Relaxed structures from a DFT study of a Si dangling bond (backed by two Ge and one O) near the interface of HfO2/SiO2 on Si0.75Ge0.25(001) strained to Si

They can include metastable forms and reference structures, such as a clean host or a free molecule. Learned potentials proposed many of the starting structures, and made any amorphous part.

A reaction's end (Ge22H6Hf33O130SSi100), relaxed in r2SCAN:
292
Lattice="10.8885 0 0 0 10.8885 0 1.0626 -0.3853 38.1647" pbc="T T T"
O 2.831 2.746 0.084
O 8.264 8.146 0.117
Si 4.03 3.846 0.24
Si 9.443 9.266 0.209
Si 1.575 1.74 0.328
Si 1.868 6.986 0.339
Si 3.97 9.312 0.27
Si 7.2 6.951 0.383
Si 7.509 1.826 0.504
Si 9.141 3.585 0.511
Ge 2.804 0.041 1.535
Si 0.161 8.106 1.543
Si 8.481 0.044 1.64
Si 5.657 2.76 1.616
Ge 5.545 8.133 1.589
Si 3.024 5.473 1.652
Ge 0.05 2.733 1.777
Ge 8.279 5.386 1.758
Si 4.268 1.358 2.939
Ge 6.967 9.59 2.943
Ge 1.527 4.184 3.02
Si 9.751 6.779 3.011
Si 1.485 9.501 2.966
Si 6.885 4.079 3.144
Si 4.296 6.787 3.104
Si 9.737 1.275 3.182
Si 5.58 0.019 4.369
Ge 2.904 2.711 4.369
Si 8.318 2.7 4.433
Si 2.88 8.185 4.368
Ge 8.34 8.155 4.363
Si 0.169 5.488 4.451
Si 5.613 5.46 4.517
Si 0.23 10.824 4.473
Si 1.557 1.346 5.812
Si 6.946 1.347 5.751
Si 4.228 4.088 5.79
Si 9.703 4.078 5.792
Si 1.539 6.838 5.761
Si 6.997 6.816 5.836
Si 4.253 9.531 5.771
Si 9.704 9.506 5.777
Ge 8.326 -0.009 7.143
Ge 5.585 2.7 7.146
Si 2.937 0.024 7.172
Si 11.069 2.715 7.167
Ge 2.877 5.466 7.168
Si 8.376 5.459 7.177
Ge 11.036 8.132 7.171
Si 5.619 8.181 7.176
Si 9.707 1.356 8.534
Ge 6.969 4.103 8.546
Ge 1.538 9.55 8.546
Si 4.265 1.355 8.59
Si 1.514 4.09 8.555
Si 4.284 6.804 8.555
Si 9.694 6.784 8.604
Si 6.979 9.522 8.567
Si 5.663 0.015 9.939
Si 11.008 -0.013 9.916
Si 2.921 2.779 9.906
Si 8.332 8.17 9.949
Ge 8.33 2.687 9.957
Si 11.066 5.433 9.956
Si 5.604 5.453 9.95
Ge 2.93 8.16 9.963
Si 1.526 1.381 11.138
Si 9.674 4.099 11.293
Si 1.533 6.791 11.335
Si 6.958 6.813 11.295
Si 4.344 9.547 11.293
Si 6.974 1.329 11.404
Si 4.282 4.099 11.364
Si 9.668 9.529 11.359
Ge 2.931 0.092 12.515
Ge 11.031 2.644 12.553
Si 2.95 5.519 12.71
Ge 8.306 5.46 12.703
Si 11.069 8.167 12.689
Si 8.311 -0.038 12.806
Si 5.635 2.717 12.77
Ge 5.655 8.176 12.755
Ge 1.539 4.056 13.893
Si 1.62 9.581 13.886
Si 4.262 1.315 14.083
Si 9.745 1.303 14.075
Si 9.719 6.833 14.086
Si 6.958 4.085 14.173
Si 4.212 6.895 14.194
Ge 7.01 9.508 14.357
Si 2.619 2.488 15.24
Si 10.896 5.197 15.24
Si 0.523 0.163 15.312
Si 8.689 2.952 15.332
Si 3.234 8.754 15.361
Si 5.029 10.402 15.408
Si 5.815 5.744 15.458
Si 8.232 7.818 15.635
O 1.546 1.363 15.753
O 9.794 4.087 15.808
O 7.041 6.735 15.896
H 0.778 5.808 16.344
O 3.056 3.291 16.582
O 8.162 2.175 16.672
O 11.167 10.233 16.719
H 5.266 -0.053 16.816
O 2.452 8.634 16.833
O 5.091 5.401 16.879
O 8.881 8.057 17.13
Si 1.256 9.349 17.691
O 6.472 3.551 18.045
Si 2.587 3.363 18.128
Si 7.849 2.707 18.169
O 1.062 3.958 18.237
O 10.02 5.891 18.166
Si 5.304 4.644 18.283
Si 9.771 7.48 18.369
O 11.202 8.234 18.389
O 2.679 1.883 18.744
O 9.222 3.449 18.661
O 3.82 4.201 18.802
Si 10.497 4.473 18.814
O 1.945 10.249 18.847
O 7.43 1.499 19.133
O 5.939 5.57 19.452
Si 2.059 0.743 19.689
O 8.991 7.723 19.798
O 0.562 1.272 20.055
O 6.663 10.064 20.145
Si 7.526 0.54 20.416
O 10.728 4.722 20.383
O 9.123 0.253 20.593
O 2.924 0.557 21.037
Si 6.388 5.183 20.963
Si 10.383 1.026 21.218
O 7.833 4.525 21.23
Si 9.196 7.982 21.39
Hf 6 8.792 21.477
O 5.288 4.148 21.595
O 6.388 6.654 21.669
O 10.371 8.943 21.738
O 7.076 1.202 21.811
O 3.254 5.747 21.821
Hf 9.716 4.454 21.991
O 4.148 8.221 22.037
O 10.026 2.409 22.063
O 9.325 6.572 22.244
O 7.859 8.566 22.221
O 2.857 3.129 22.324
Si 3.892 4.355 22.35
O 1.55 7.685 22.309
O 11.033 0.269 22.498
Si 3.014 7.175 22.527
O 5.39 10.27 22.739
Hf 3.153 1.022 22.947
O 11.294 4.803 23.303
Hf 0.693 9.224 23.282
O 2.584 9.944 23.449
Hf 7.584 6.629 23.495
Hf 6.581 0.838 23.7
O 4.907 1.949 23.745
O 1.592 1.801 23.888
O 3.842 4.591 24.007
O 6.472 4.999 23.976
Hf 10.436 1.528 24.121
O 8.862 4.854 24.11
O 8.411 1.971 24.168
O 3.348 7.198 24.203
O 5.88 7.607 24.197
Hf 1.848 3.816 24.329
Hf 4.438 9.184 24.287
O 11.464 7.819 24.817
Hf 10.433 6.023 24.89
O 8.733 7.445 24.946
O 10.64 10.589 24.894
Hf 5.042 5.913 25.141
O 6.223 10.135 25.055
O 3.721 0.324 25.215
Hf 7.504 3.597 25.169
O 11.005 3.062 25.416
O 1.384 5.47 25.621
O 6.584 1.661 25.707
Hf 4.546 2.188 25.88
O 2.721 3 26.055
O 5.589 4.002 26.089
Hf 2.158 7.307 26.165
O 3.72 8.76 26.188
O 6.703 6.262 26.479
O 3.763 6.015 26.664
O 8.605 9.761 26.68
O 9.795 5.987 26.765
Hf 6.819 -0.259 26.921
Hf 8.302 7.578 26.942
Hf 10.525 10.406 26.947
O 1.462 0.763 27.006
O 1.287 9.109 27.025
O 8.001 3.75 27.059
Hf 3.025 10.461 27.063
O 9.932 1.44 27.187
Hf 0.949 2.705 27.314
O 4.697 0.877 27.511
O 6.503 8.802 27.724
Hf 6.515 4.908 28.049
O 1.945 6.891 28.224
O 9.981 7.94 28.172
O 7.273 1.12 28.35
O 10.399 3.905 28.352
Hf 8.884 2.487 28.525
O 2.251 3.788 28.472
O 4.911 3.657 28.615
Hf 3.386 5.469 28.648
O 8.031 6.165 28.703
Hf 9.965 5.849 28.904
O 5.233 6.379 29.005
O 2.786 9.7 29.022
O 10.631 10.325 29.032
Hf 0.844 8.504 29.133
Hf 5.605 1.868 29.362
O 0.946 1.86 29.497
O 7.307 3.459 29.554
Hf 5.777 8.317 29.561
O 5.416 10.467 29.818
O 3.74 1.49 30.057
Hf 2.377 2.964 30.349
O 11.076 6.936 30.269
O 9.297 1.88 30.419
O 2.918 5.113 30.536
O 7.397 8.204 30.536
Hf 10.917 0.488 30.733
Hf 3.614 10.34 30.68
O 9.547 4.671 30.873
O 0.946 9.357 31.041
O 4.419 8.458 31.068
O 5.86 2.497 31.393
Hf 7.941 3.241 31.539
O 1.962 0.849 31.759
O 1.067 3.687 31.79
Si 10.59 4.506 32.087
Si 7.727 8.399 32.106
O 3.511 3.378 32.221
O 7.062 4.925 32.19
Hf 11.181 7.871 32.3
O 9.898 0.087 32.418
O 2.408 7.212 32.426
O 9.191 7.839 32.361
O 7.478 9.944 32.49
Hf 2.523 5.183 32.611
Si 4.842 2.602 32.667
O 7.82 1.701 32.767
O 11.249 5.812 32.76
O 6.521 7.579 32.921
O 3.23 9.834 32.869
Si 8.43 0.247 33.072
Si 2.763 0.472 33.146
O 4.274 1.12 33.053
O 4.736 5.944 33.12
O 9.77 3.585 33.182
Si 6.391 5.926 33.233
Hf 4.061 7.945 33.158
O 5.439 3.337 33.998
O 11.2 8.727 34.093
O 1.937 0.768 34.465
O 2.42 5.166 34.575
O 7.246 5.784 34.616
O 8.318 0.093 34.698
Si 10.008 3.447 34.843
O 3.359 7.582 34.989
O 11.524 2.879 35.191
O 8.793 2.555 35.381
O 9.713 4.937 35.373
O 9.24 7.483 35.388
O 3.503 2.521 35.485
Si 5.126 2.804 35.524
Si 10.742 8.142 35.518
O 6.231 1.597 35.639
Si 1.963 1.956 35.578
Si 8.528 6.042 35.586
Si 2.39 6.409 35.608
Si 7.843 1.27 35.697
O 11.776 6.954 35.876
H 4.946 10.322 36.238
H 5.235 6.746 36.372
H 5.539 6.084 36.495
S 5.942 9.488 36.584
O 5.439 3.77 36.802
O 10.807 9.199 36.783
O 1.845 1.266 37.039
O 2.754 5.817 37.085
O 7.937 5.904 37.093
O 8.198 0.836 37.197
H 10.685 3.627 37.348
O 3.81 7.912 38.09

A reaction's end (Ge22H6Hf33O130SSi100), relaxed in HSE06:
292
Lattice="10.8885 0 0 0 10.8885 0 1.0626 -0.3853 38.1647" pbc="T T T"
O 2.848 2.734 0.117
Si 4.042 3.841 0.245
O 8.299 8.127 0.177
Si 9.474 9.249 0.224
Si 1.594 1.725 0.345
Si 2.039 7.09 0.283
Si 7.196 6.969 0.434
Si 7.498 1.786 0.519
Si 9.132 3.548 0.524
Si 4.097 9.382 0.461
Si 0.264 8.135 1.51
Ge 2.791 0.049 1.624
Si 5.67 2.756 1.634
Si 3.066 5.504 1.639
Si 8.51 0.029 1.656
Ge 5.6 8.124 1.74
Ge 0.065 2.731 1.786
Ge 8.299 5.373 1.759
Si 4.294 1.365 2.977
Ge 1.556 4.204 3.003
Si 9.821 6.776 2.968
Si 1.494 9.503 3.025
Ge 7.032 9.601 3.016
Si 9.76 1.27 3.196
Si 6.908 4.072 3.159
Si 4.319 6.752 3.169
Si 5.611 0.027 4.403
Ge 2.928 2.733 4.377
Si 8.342 2.696 4.442
Si 0.199 5.491 4.447
Ge 8.419 8.141 4.371
Si 2.904 8.178 4.4
Si 0.24 10.828 4.51
Si 5.646 5.434 4.557
Si 1.583 1.358 5.82
Si 6.973 1.355 5.774
Si 4.251 4.08 5.822
Si 9.73 4.08 5.79
Si 1.557 6.834 5.777
Si 7.042 6.814 5.839
Si 4.281 9.531 5.788
Si 9.735 9.501 5.811
Si 2.962 0.03 7.178
Ge 8.347 -0.011 7.158
Si 0.204 2.72 7.172
Ge 5.608 2.695 7.17
Ge 2.899 5.468 7.183
Si 8.408 5.457 7.183
Ge 11.067 8.129 7.195
Si 5.656 8.179 7.178
Si 9.733 1.358 8.538
Si 4.286 1.351 8.606
Si 1.535 4.09 8.564
Ge 6.996 4.107 8.553
Si 4.314 6.807 8.557
Si 9.717 6.78 8.616
Si 7 9.52 8.578
Ge 1.568 9.555 8.556
Si 5.684 0.011 9.948
Si 11.031 -0.011 9.919
Si 2.942 2.78 9.91
Ge 8.354 2.686 9.96
Si 11.09 5.432 9.963
Si 5.627 5.456 9.953
Ge 2.962 8.164 9.967
Si 8.355 8.17 9.952
Si 1.546 1.382 11.137
Si 9.697 4.1 11.294
Si 1.557 6.793 11.333
Si 6.977 6.818 11.291
Si 4.37 9.548 11.301
Si 6.994 1.328 11.405
Si 4.303 4.101 11.362
Si 9.69 9.531 11.357
Ge 2.953 0.096 12.513
Ge 11.049 2.642 12.55
Si 2.976 5.525 12.706
Ge 8.326 5.465 12.694
Si 11.09 8.167 12.682
Si 8.331 -0.039 12.801
Si 5.652 2.718 12.765
Ge 5.679 8.176 12.756
Ge 1.559 4.062 13.88
Si 1.639 9.581 13.875
Si 4.281 1.319 14.08
Si 9.76 1.303 14.068
Si 9.734 6.839 14.076
Si 6.975 4.092 14.156
Si 4.232 6.899 14.191
Ge 7.029 9.508 14.352
Si 2.632 2.491 15.229
Si 10.906 5.198 15.223
Si 0.541 0.163 15.295
Si 8.698 2.957 15.313
Si 3.253 8.758 15.349
Si 5.838 5.746 15.449
Si 5.048 10.403 15.396
Si 8.247 7.819 15.629
O 1.56 1.364 15.726
O 9.802 4.089 15.776
O 7.061 6.736 15.883
H 0.777 5.801 16.336
O 3.049 3.291 16.576
O 8.158 2.192 16.651
O 11.189 10.236 16.701
H 5.286 -0.06 16.804
O 2.473 8.643 16.82
O 5.119 5.39 16.867
O 8.897 8.061 17.12
Si 1.275 9.357 17.674
Si 2.582 3.373 18.119
O 6.465 3.533 18.056
Si 7.854 2.709 18.152
O 1.063 3.974 18.234
O 10.038 5.907 18.163
Si 5.308 4.638 18.274
Si 9.789 7.493 18.359
O 11.219 8.245 18.369
O 9.218 3.469 18.632
O 2.665 1.898 18.741
O 3.819 4.209 18.782
Si 10.496 4.483 18.805
O 1.959 10.259 18.828
O 7.463 1.488 19.107
O 5.938 5.562 19.445
Si 2.053 0.749 19.676
O 9.013 7.74 19.788
O 11.437 1.254 20.039
O 6.657 10.069 20.124
Si 7.523 0.54 20.399
O 10.706 4.713 20.376
O 9.114 0.249 20.603
O 2.914 0.573 21.023
Si 6.369 5.183 20.962
Si 10.378 1.023 21.21
O 7.808 4.529 21.244
Si 9.187 7.981 21.383
Hf 5.986 8.792 21.449
O 5.262 4.161 21.592
O 6.363 6.656 21.659
O 7.056 1.207 21.784
O 3.233 5.76 21.824
O 10.345 8.942 21.77
Hf 9.697 4.457 21.986
O 4.143 8.227 22.035
O 10.021 2.407 22.052
O 9.305 6.569 22.228
O 7.839 8.553 22.195
O 2.837 3.148 22.326
O 1.547 7.707 22.302
Si 3.87 4.369 22.35
O 11.036 0.276 22.489
Si 3.005 7.189 22.525
O 5.404 10.256 22.726
Hf 3.122 1.036 22.933
O 11.263 4.804 23.306
Hf 0.688 9.235 23.284
O 2.584 9.957 23.438
Hf 7.564 6.633 23.483
Hf 6.566 0.849 23.674
O 4.879 1.938 23.723
O 1.571 1.82 23.878
O 3.826 4.6 24.004
O 6.457 5.008 23.981
Hf 10.423 1.544 24.104
O 8.84 4.863 24.102
O 8.392 1.985 24.154
O 3.338 7.209 24.197
O 5.868 7.606 24.202
Hf 1.828 3.83 24.333
Hf 4.434 9.192 24.276
O 11.448 7.826 24.812
Hf 10.411 6.031 24.887
O 8.713 7.437 24.941
O 10.622 10.61 24.882
O 6.209 10.155 25.041
Hf 5.028 5.916 25.145
O 3.701 0.333 25.214
Hf 7.483 3.607 25.17
O 10.99 3.066 25.413
O 1.363 5.484 25.611
O 6.56 1.677 25.677
Hf 4.523 2.191 25.856
O 2.7 3.007 26.048
O 5.569 4.007 26.085
Hf 2.146 7.315 26.161
O 3.694 8.775 26.172
O 6.685 6.266 26.487
O 3.746 6.026 26.663
O 8.595 9.759 26.676
O 9.773 5.994 26.763
Hf 6.813 -0.247 26.902
Hf 8.288 7.576 26.94
Hf 10.514 10.428 26.935
O 1.443 0.772 27.003
O 1.267 9.119 27.018
O 7.968 3.753 27.066
Hf 3.007 10.47 27.056
O 9.911 1.455 27.186
Hf 0.927 2.711 27.318
O 4.675 0.901 27.496
O 6.477 8.826 27.708
Hf 6.496 4.921 28.057
O 1.937 6.903 28.214
O 9.962 7.926 28.177
O 7.245 1.137 28.33
O 10.369 3.912 28.357
Hf 8.856 2.496 28.522
O 2.226 3.793 28.474
O 4.896 3.685 28.628
Hf 3.371 5.471 28.649
O 8.015 6.167 28.707
Hf 9.95 5.856 28.905
O 5.21 6.408 29.009
O 2.772 9.702 29.015
O 10.609 10.327 29.007
Hf 0.822 8.507 29.12
Hf 5.579 1.873 29.353
O 0.908 1.873 29.488
Hf 5.764 8.353 29.549
O 7.282 3.456 29.565
O 5.387 10.494 29.798
O 3.711 1.508 30.046
O 11.078 6.929 30.257
O 9.252 1.857 30.413
Hf 2.341 2.974 30.359
O 2.894 5.101 30.531
O 7.42 8.288 30.468
Hf 10.882 0.493 30.714
Hf 3.583 10.37 30.669
O 9.525 4.641 30.922
O 0.9 9.374 31.014
O 4.435 8.51 31.084
O 5.846 2.459 31.404
Hf 7.919 3.22 31.546
O 1.903 0.904 31.736
O 1.055 3.702 31.808
Si 7.766 8.397 32.038
Si 10.576 4.502 32.13
O 3.508 3.39 32.212
O 7.053 4.869 32.265
O 9.22 7.838 32.292
Hf 11.21 7.872 32.293
O 9.918 0.112 32.446
O 2.39 7.214 32.396
O 7.521 9.927 32.496
Hf 2.513 5.204 32.61
Si 4.81 2.577 32.663
O 7.827 1.693 32.793
O 11.235 5.817 32.773
O 6.58 7.538 32.811
O 3.085 9.839 32.785
O 4.213 1.095 33.016
Si 8.449 0.246 33.079
Si 2.686 0.479 33.118
O 4.735 5.988 33.129
Hf 4.067 7.994 33.142
O 9.789 3.587 33.249
Si 6.384 5.937 33.233
O 5.408 3.28 34.008
O 11.173 8.679 34.112
O 1.892 0.794 34.452
O 2.393 5.137 34.578
O 8.268 0.066 34.71
O 7.156 5.856 34.672
H 6.554 9.755 34.697
Si 9.996 3.442 34.902
O 3.272 7.568 34.945
S 5.286 9.472 35.055
O 11.511 2.887 35.269
O 8.819 2.494 35.432
O 9.6 4.906 35.45
O 9.207 7.469 35.414
O 3.489 2.498 35.509
Si 5.107 2.776 35.54
Si 10.725 8.095 35.534
Si 1.951 1.941 35.603
Si 8.455 6.053 35.635
Si 2.358 6.393 35.589
Si 7.829 1.25 35.728
O 6.222 1.576 35.671
H 5.608 8.351 35.714
O 11.732 6.887 35.898
O 5.428 3.759 36.804
O 10.806 9.16 36.791
O 1.867 1.229 37.057
O 2.833 5.892 37.066
O 7.835 5.994 37.136
O 8.133 0.767 37.227
H 10.679 3.597 37.368
H 5.949 9.671 37.573
O 4.107 7.916 37.972

A reaction's end (Ge22H6Hf33O130SSi100), relaxed in HSE06:
292
Lattice="10.8885 0 0 0 10.8885 0 1.0626 -0.3853 38.1647" pbc="T T T"
O 2.856 2.724 0.103
Si 4.035 3.846 0.245
O 8.252 8.151 0.154
Si 3.992 9.248 0.215
Si 9.449 9.249 0.23
Si 1.594 1.723 0.326
Si 1.869 6.948 0.337
H 5.453 0.233 0.401
Si 7.195 6.949 0.411
Si 7.537 1.84 0.506
Si 9.167 3.582 0.516
H 5.88 10.646 0.797
Ge 2.819 0.002 1.494
Si 0.174 8.085 1.544
Si 8.497 0.042 1.65
Si 5.677 2.772 1.622
Ge 5.541 8.109 1.626
Si 3.022 5.452 1.666
Ge 0.068 2.716 1.782
Ge 8.293 5.376 1.764
Si 4.274 1.341 2.914
Ge 1.532 4.166 3.033
Si 9.769 6.762 3.015
Si 1.501 9.487 2.954
Ge 6.984 9.572 2.961
Si 4.29 6.762 3.124
Si 9.75 1.266 3.19
Si 6.897 4.077 3.153
Si 5.585 0.013 4.361
Ge 2.918 2.688 4.362
Si 8.327 2.691 4.433
Ge 8.361 8.137 4.37
Si 2.882 8.176 4.371
Si 5.622 5.447 4.527
Si 0.177 5.474 4.459
Si 0.248 10.809 4.466
Si 6.951 1.337 5.744
Si 1.568 1.332 5.809
Si 4.236 4.069 5.787
Si 9.709 4.067 5.794
Si 1.545 6.829 5.761
Si 7.005 6.806 5.84
Si 4.261 9.524 5.765
Si 9.722 9.497 5.774
Ge 8.336 -0.018 7.132
Ge 5.593 2.686 7.144
Si 2.946 0.014 7.168
Si 11.078 2.703 7.161
Si 8.384 5.449 7.176
Ge 2.886 5.454 7.16
Ge 11.044 8.122 7.172
Si 5.627 8.176 7.17
Si 9.715 1.346 8.525
Si 1.521 4.079 8.547
Ge 6.975 4.093 8.541
Si 4.293 6.795 8.545
Ge 1.547 9.542 8.542
Si 4.271 1.344 8.587
Si 9.7 6.774 8.601
Si 6.988 9.514 8.559
Si 5.672 0.006 9.93
Si 11.014 -0.021 9.906
Ge 8.339 2.676 9.949
Si 2.928 2.771 9.897
Si 5.609 5.446 9.94
Si 11.076 5.423 9.947
Si 8.339 8.162 9.939
Ge 2.941 8.151 9.955
Si 1.531 1.374 11.123
Si 9.683 4.092 11.282
Si 1.54 6.783 11.325
Si 6.962 6.807 11.279
Si 4.355 9.539 11.283
Si 9.675 9.522 11.346
Si 6.98 1.32 11.395
Si 4.288 4.093 11.352
Ge 2.939 0.087 12.499
Ge 11.037 2.635 12.54
Si 2.962 5.517 12.697
Ge 8.312 5.456 12.684
Ge 5.665 8.168 12.743
Si 11.075 8.159 12.673
Si 8.318 -0.047 12.792
Si 5.639 2.712 12.754
Ge 1.546 4.053 13.873
Si 1.626 9.574 13.865
Si 4.267 1.311 14.067
Si 9.747 1.295 14.06
Si 6.962 4.083 14.15
Si 9.721 6.831 14.067
Si 4.221 6.891 14.183
Ge 7.018 9.499 14.342
Si 2.623 2.484 15.223
Si 10.893 5.19 15.214
Si 0.53 0.158 15.287
Si 8.686 2.947 15.309
Si 3.242 8.753 15.34
Si 5.828 5.739 15.444
Si 5.037 10.396 15.383
Si 8.239 7.812 15.624
O 1.55 1.358 15.718
O 9.789 4.083 15.769
O 7.051 6.729 15.875
H 0.763 5.794 16.328
O 3.044 3.282 16.57
O 8.154 2.184 16.652
O 11.182 10.233 16.696
H 5.274 -0.064 16.791
O 2.467 8.644 16.814
O 5.114 5.386 16.865
O 8.889 8.052 17.117
Si 1.27 9.356 17.669
Si 2.581 3.368 18.114
O 6.468 3.535 18.053
Si 7.854 2.707 18.152
O 1.063 3.973 18.23
O 10.036 5.904 18.165
Si 5.308 4.636 18.273
Si 9.785 7.491 18.357
O 11.214 8.243 18.364
O 9.22 3.465 18.629
O 2.661 1.894 18.74
O 3.82 4.201 18.777
Si 10.497 4.48 18.804
O 1.952 10.257 18.826
O 7.46 1.493 19.117
O 5.936 5.56 19.445
Si 2.051 0.746 19.677
O 9.016 7.742 19.789
O 11.437 1.251 20.047
O 6.655 10.074 20.134
Si 7.521 0.544 20.409
O 10.709 4.708 20.376
O 9.113 0.25 20.611
O 2.914 0.572 21.024
Si 6.374 5.186 20.961
Si 10.378 1.023 21.218
O 7.815 4.531 21.243
Si 9.194 7.983 21.385
Hf 5.991 8.794 21.46
O 5.269 4.164 21.596
O 6.37 6.658 21.659
O 7.059 1.21 21.796
O 3.24 5.763 21.831
O 10.355 8.941 21.773
Hf 9.703 4.457 21.988
O 4.146 8.231 22.035
O 10.024 2.408 22.058
O 9.312 6.57 22.229
O 7.848 8.554 22.199
O 2.848 3.15 22.331
O 1.552 7.708 22.314
Si 3.879 4.374 22.356
O 11.032 0.275 22.499
Si 3.012 7.194 22.532
O 5.41 10.258 22.741
Hf 3.131 1.038 22.933
O 11.27 4.803 23.309
Hf 0.695 9.238 23.291
O 2.591 9.962 23.445
Hf 7.572 6.636 23.485
Hf 6.574 0.848 23.688
O 4.885 1.936 23.735
O 1.58 1.821 23.878
O 3.834 4.605 24.009
O 6.464 5.011 23.986
Hf 10.432 1.545 24.113
O 8.848 4.866 24.106
O 8.401 1.985 24.164
O 3.345 7.217 24.204
O 5.875 7.61 24.202
Hf 1.838 3.832 24.335
Hf 4.439 9.198 24.291
O 11.456 7.833 24.822
Hf 10.419 6.035 24.888
O 8.721 7.441 24.942
O 10.639 10.614 24.899
Hf 5.037 5.92 25.15
O 6.216 10.156 25.059
O 3.709 0.331 25.232
Hf 7.492 3.61 25.176
O 11.003 3.064 25.419
O 1.371 5.487 25.611
O 6.569 1.68 25.688
Hf 4.533 2.188 25.867
O 2.71 3.008 26.05
O 5.578 4.01 26.094
Hf 2.151 7.319 26.169
O 3.705 8.774 26.188
O 6.693 6.273 26.49
O 3.75 6.031 26.666
O 8.606 9.769 26.682
O 9.785 6.002 26.764
Hf 6.822 -0.246 26.922
Hf 8.299 7.583 26.944
O 1.46 0.773 27.022
O 1.282 9.124 27.035
Hf 10.526 10.427 26.952
O 7.983 3.758 27.069
Hf 3.021 10.47 27.077
O 9.932 1.456 27.206
Hf 0.94 2.712 27.321
O 4.693 0.9 27.51
O 6.506 8.826 27.736
Hf 6.511 4.924 28.06
O 1.936 6.9 28.223
O 9.977 7.94 28.177
O 7.262 1.142 28.345
O 10.389 3.918 28.355
Hf 8.874 2.504 28.536
O 2.247 3.791 28.476
O 4.91 3.684 28.637
Hf 3.38 5.477 28.648
O 8.028 6.178 28.703
Hf 9.962 5.864 28.904
O 5.218 6.404 29.009
O 2.784 9.707 29.039
O 10.628 10.331 29.033
Hf 0.837 8.514 29.137
Hf 5.597 1.882 29.366
O 0.935 1.873 29.515
O 7.302 3.47 29.568
Hf 5.771 8.339 29.572
O 5.405 10.483 29.816
O 3.736 1.505 30.063
O 11.069 6.947 30.272
O 9.279 1.881 30.424
Hf 2.37 2.977 30.355
O 2.899 5.119 30.531
O 7.389 8.227 30.546
Hf 10.904 0.494 30.738
Hf 3.611 10.359 30.696
O 9.549 4.664 30.896
O 0.921 9.365 31.045
O 4.431 8.491 31.094
O 5.863 2.497 31.406
Hf 7.937 3.251 31.553
O 1.955 0.848 31.762
O 1.076 3.697 31.805
Si 10.599 4.51 32.102
Si 7.728 8.413 32.112
O 3.523 3.399 32.212
O 7.071 4.928 32.237
Hf 11.177 7.877 32.308
O 9.894 0.103 32.433
O 2.415 7.23 32.441
O 9.19 7.856 32.362
O 7.483 9.956 32.504
Hf 2.533 5.202 32.608
Si 4.836 2.606 32.672
O 7.83 1.716 32.785
O 11.258 5.823 32.754
O 6.529 7.59 32.926
O 3.214 9.846 32.885
O 4.255 1.129 33.04
Si 8.43 0.26 33.084
O 4.738 5.967 33.123
Si 2.749 0.483 33.155
O 9.791 3.602 33.211
Hf 4.059 7.967 33.187
Si 6.388 5.945 33.254
O 5.427 3.323 34.011
O 11.19 8.706 34.114
O 1.918 0.801 34.462
O 2.411 5.165 34.569
O 8.298 0.107 34.712
O 7.198 5.823 34.663
Si 10.013 3.468 34.867
O 3.37 7.558 35.011
O 11.523 2.902 35.229
O 8.809 2.56 35.396
O 9.671 4.944 35.402
O 9.236 7.479 35.421
O 3.497 2.528 35.499
Si 5.117 2.807 35.542
Si 10.745 8.122 35.539
Si 1.961 1.967 35.592
Si 8.493 6.055 35.62
Si 2.393 6.391 35.614
Si 7.844 1.298 35.702
O 6.237 1.617 35.678
O 11.784 6.942 35.895
S 5.765 9.148 36.365
H 6.966 9.665 36.655
O 5.418 3.791 36.81
O 10.809 9.176 36.805
O 1.852 1.268 37.047
O 2.76 5.779 37.084
O 7.898 5.925 37.122
O 8.202 0.839 37.199
H 10.713 3.645 37.362
O 3.833 7.846 38.073
